r2SCAN predicts that a (110) slab of tetragonal Co4Ga5Rh (P4/mmm, tetragonal) (thickness t = 4.1 Å) has a net magnetic moment μ of 0.61 μB per atom.